Cd₃ZnS₄ in P4̄3m, No. 215 was studied in G0W0@r²SCAN, before the exciton, where its calculated Eg (G0W0, no excitonic correction) equals 2.54 eV.